Computed values

GaAs, Mn_Ga defect, 1 × 10^20 defects per cm^3, each with charge -1 and 5 unpaired electrons, no phonon scattering by free carriers; HSE06 (partly with r2SCAN force constants) + T-matrix and Boltzmann transport (remark: the same calculation in r2SCAN missed its lab check on dopants that give free carriers; the defect's scattering is probably a little low; leaves out scattering by the defect's spin or reorientation); mean phonon-defect scattering rate (0.5 THz) 0.025 ns⁻¹; mean phonon-defect scattering rate (1 THz) 0.50 ns⁻¹; mean phonon-defect scattering rate (1.5 THz) 5.1 ns⁻¹; mean phonon-defect scattering rate (2 THz) 46 ns⁻¹; mean phonon-defect scattering rate (3 THz) 28 ns⁻¹; mean phonon-defect scattering rate (4 THz) 2.3 ns⁻¹
Si, Be_Si defect, net charge -2 per defect, number density 1 x 10^20/cm^3, scattering by free charge carriers excluded; r2SCAN + T-matrix and Boltzmann transport (remark: this method missed its lab check on dopants that give free carriers); mean phonon-defect scattering rate (1 THz) 0.030 ns⁻¹; mean phonon-defect scattering rate (1.5 THz) 0.15 ns⁻¹; mean phonon-defect scattering rate (2 THz) 0.49 ns⁻¹; mean phonon-defect scattering rate (3 THz) 3.1 ns⁻¹; mean phonon-defect scattering rate (4 THz) 13 ns⁻¹; mean phonon-defect scattering rate (6 THz) 23 ns⁻¹
3C-SiC (No. 216), Li_C defect, 1E20 defects/cm3 of charge +3, Li shifted off its lattice site (interstitial-like, adjacent vacancy), phonon scattering by carriers not included; HSE06 (partly with r2SCAN force constants) + T-matrix and Boltzmann transport (remark: the same calculation in r2SCAN missed its lab check on dopants that give free carriers; the defect's scattering is probably a little low; from a small supercell, whose images affect the defect strongly); mean phonon-defect scattering rate (2 THz) 0.48 ns⁻¹; mean phonon-defect scattering rate (3 THz) 3.6 ns⁻¹; mean phonon-defect scattering rate (4 THz) 25 ns⁻¹; mean phonon-defect scattering rate (6 THz) 280 ns⁻¹; mean phonon-defect scattering rate (8 THz) 130 ns⁻¹; mean phonon-defect scattering rate (12 THz) 120 ns⁻¹
cubic diamond (C), B_C defect, charge 0, 1 unpaired e⁻, defect conc. 1E20/cm³; HSE06 (partly with r2SCAN force constants) + T-matrix and Boltzmann transport (remark: the same calculation in r2SCAN missed its lab check; leaves out scattering by the defect's spin or reorientation; the change in the bonds probably reaches beyond the atoms calculated; rough, as its electronic state depends on the k-points; the force constants are rough); mean phonon-defect scattering rate (4 THz) 0.18 ns⁻¹; mean phonon-defect scattering rate (6 THz) 0.81 ns⁻¹; mean phonon-defect scattering rate (8 THz) 2.3 ns⁻¹; mean phonon-defect scattering rate (12 THz) 11 ns⁻¹; mean phonon-defect scattering rate (16 THz) 54 ns⁻¹; mean phonon-defect scattering rate (24 THz) 51 ns⁻¹
MgO, Ni_Mg defect, neutral charge state, spin moment 2 μ_B, defect density 1×10²⁰ cm⁻³; HSE06 (partly with r2SCAN force constants) + T-matrix and Boltzmann transport (remark: the same calculation in r2SCAN missed its lab check; leaves out scattering by the defect's spin or reorientation); mean phonon-defect scattering rate (2 THz) 0.23 ns⁻¹; mean phonon-defect scattering rate (3 THz) 1.5 ns⁻¹; mean phonon-defect scattering rate (4 THz) 6.8 ns⁻¹; mean phonon-defect scattering rate (6 THz) 110 ns⁻¹; mean phonon-defect scattering rate (8 THz) 45 ns⁻¹; mean phonon-defect scattering rate (12 THz) 23 ns⁻¹
zinc-blende GeSi (F-43m), V on Si's site, ordered model, charge -1, 2 unpaired electrons, no free-carrier scattering, 1e20 defects/cm³; r2SCAN + T-matrix and Boltzmann transport (remark: this method missed its lab check on dopants that give free carriers; leaves out scattering by the defect's spin or reorientation; the real, disordered material conducts heat much less well); mean phonon-defect scattering rate (0.5 THz) 0.026 ns⁻¹; mean phonon-defect scattering rate (1 THz) 0.46 ns⁻¹; mean phonon-defect scattering rate (1.5 THz) 3.1 ns⁻¹; mean phonon-defect scattering rate (2 THz) 20 ns⁻¹; mean phonon-defect scattering rate (3 THz) 130 ns⁻¹; mean phonon-defect scattering rate (4 THz) 71 ns⁻¹
wurtzite ZnO (P63mc), Ga on Zn's site, charge +1, no free-carrier scattering, 1e20 defects/cm³; HSE06 (partly with r2SCAN force constants) + T-matrix and Boltzmann transport (remark: the same calculation in r2SCAN missed its lab check on dopants that give free carriers; the defect's scattering is probably a little low; the longest shear waves are probably too slow); mean phonon-defect scattering rate (0.5 THz) 0.0061 ns⁻¹; mean phonon-defect scattering rate (1 THz) 0.086 ns⁻¹
AlSb, Si_Sb defect, net charge -1 per defect, number density 1 x 10^20/cm^3, scattering by free charge carriers excluded; PBEsol (partly with r2SCAN force constants) + T-matrix and Boltzmann transport (remark: the same calculation in r2SCAN missed its lab check on dopants that give free carriers; the defect's scattering is probably a little low); mean phonon-defect scattering rate (0.5 THz) 0.050 ns⁻¹; mean phonon-defect scattering rate (1 THz) 0.92 ns⁻¹; mean phonon-defect scattering rate (1.5 THz) 7.5 ns⁻¹; mean phonon-defect scattering rate (2 THz) 32 ns⁻¹; mean phonon-defect scattering rate (3 THz) 110 ns⁻¹
monoclinic Ga2O3, Nb_Ga defect, octahedrally coordinated Ga site, q = +2, defect density 1e20 cm⁻³, without phonon-carrier scattering; r2SCAN + T-matrix and Boltzmann transport (remark: this method missed its lab check on dopants that give free carriers; the defect's scattering is probably a little low; the longest shear waves are probably too slow); mean phonon-defect scattering rate (1 THz) 0.65 ns⁻¹
bixbyite In2O3 (Ia-3), Ni on In's site, S6-symmetric In site, charge +1, no free-carrier scattering, 1e20 defects/cm³; HSE06 (partly with r2SCAN force constants) + T-matrix and Boltzmann transport (remark: the same calculation in r2SCAN missed its lab check on dopants that give free carriers; the defect's scattering is probably a little low; the change in the bonds probably reaches beyond the atoms calculated); mean phonon-defect scattering rate (0.5 THz) 0.021 ns⁻¹; mean phonon-defect scattering rate (1 THz) 0.28 ns⁻¹; mean phonon-defect scattering rate (1.5 THz) 1.2 ns⁻¹; mean phonon-defect scattering rate (2 THz) 3.7 ns⁻¹; mean phonon-defect scattering rate (3 THz) 28 ns⁻¹; mean phonon-defect scattering rate (4 THz) 48 ns⁻¹
AlAs, C_Al defect, charge 0, 1 unpaired e⁻, defect conc. 1E20/cm³; r2SCAN + T-matrix and Boltzmann transport (remark: this method missed its lab check; leaves out scattering by the defect's spin or reorientation; the change in the bonds probably reaches beyond the atoms calculated); mean phonon-defect scattering rate (0.5 THz) 0.019 ns⁻¹; mean phonon-defect scattering rate (1 THz) 0.32 ns⁻¹; mean phonon-defect scattering rate (1.5 THz) 1.8 ns⁻¹; mean phonon-defect scattering rate (2 THz) 7.3 ns⁻¹; mean phonon-defect scattering rate (3 THz) 33 ns⁻¹; mean phonon-defect scattering rate (4 THz) 24 ns⁻¹
α-Al2O3 (R-3c), C on Al's site, neutral, 1 unpaired electron, C relaxed off the site, 1e20 defects/cm³; r2SCAN + T-matrix and Boltzmann transport (remark: this method missed its lab check; leaves out scattering by the defect's spin or reorientation); mean phonon-defect scattering rate (2 THz) 0.46 ns⁻¹; mean phonon-defect scattering rate (3 THz) 2.4 ns⁻¹; mean phonon-defect scattering rate (4 THz) 8.4 ns⁻¹; mean phonon-defect scattering rate (6 THz) 75 ns⁻¹; mean phonon-defect scattering rate (8 THz) 130 ns⁻¹; mean phonon-defect scattering rate (12 THz) 170 ns⁻¹
monoclinic ZrO2, oxygen vacancies, O site with CN = 3, q = +2, defect conc. 1E20/cm3, excl. free-carrier scattering; HSE06 (partly with r2SCAN force constants) + T-matrix and Boltzmann transport (remark: the same calculation in r2SCAN missed its lab check on dopants that give free carriers; the defect's scattering is probably a little low; the host's anharmonic force constants fit less well than usual; a lower structure may have been missed; this charge state may not be the stable one); mean phonon-defect scattering rate (1.5 THz) 2.0 ns⁻¹; mean phonon-defect scattering rate (2 THz) 6.8 ns⁻¹; mean phonon-defect scattering rate (3 THz) 47 ns⁻¹; mean phonon-defect scattering rate (4 THz) 110 ns⁻¹; mean phonon-defect scattering rate (6 THz) 130 ns⁻¹; mean phonon-defect scattering rate (8 THz) 160 ns⁻¹
c-BN, Ni_B defect, neutral charge state, spin moment 3 μ_B, defect density 1×10²⁰ cm⁻³; HSE06 (partly with r2SCAN force constants) + T-matrix and Boltzmann transport (remark: the same calculation in r2SCAN missed its lab check; leaves out scattering by the defect's spin or reorientation; from a small supercell, whose images affect the defect strongly); mean phonon-defect scattering rate (3 THz) 0.53 ns⁻¹; mean phonon-defect scattering rate (4 THz) 2.4 ns⁻¹; mean phonon-defect scattering rate (6 THz) 57 ns⁻¹; mean phonon-defect scattering rate (8 THz) 490 ns⁻¹; mean phonon-defect scattering rate (12 THz) 72 ns⁻¹; mean phonon-defect scattering rate (16 THz) 93 ns⁻¹
AlN, Ni_i defect, 1 × 10²⁰ neutral defects per cubic centimeter; PBEsol (partly with r2SCAN force constants) + T-matrix and Boltzmann transport (remark: the same calculation in r2SCAN missed its lab check); mean phonon-defect scattering rate (2 THz) 1.1 ns⁻¹; mean phonon-defect scattering rate (3 THz) 10 ns⁻¹; mean phonon-defect scattering rate (4 THz) 130 ns⁻¹; mean phonon-defect scattering rate (6 THz) 77 ns⁻¹; mean phonon-defect scattering rate (8 THz) 100 ns⁻¹; mean phonon-defect scattering rate (12 THz) 95 ns⁻¹
zinc-blende BP (No. 216), F_P defect, neutral, F relaxed off-center, defect concentration 1 × 10²⁰ cm⁻³; r2SCAN + T-matrix and Boltzmann transport (remark: this method missed its lab check); mean phonon-defect scattering rate (1.5 THz) 0.23 ns⁻¹; mean phonon-defect scattering rate (2 THz) 0.81 ns⁻¹; mean phonon-defect scattering rate (3 THz) 6.4 ns⁻¹; mean phonon-defect scattering rate (4 THz) 140 ns⁻¹; mean phonon-defect scattering rate (6 THz) 110 ns⁻¹; mean phonon-defect scattering rate (8 THz) 130 ns⁻¹